{"formula": "WHfCN", "sg": "R3m", "xc": "vdW-DF-cx", "remark": "doubtful: it includes the strain energy of another functional's geometry", "formation energy [eV atom⁻¹]": -0.93}